DFT results

When BaHNSr in R3m is calculated with HSE06, the calculated lowest direct bandgap is 2.724 eV.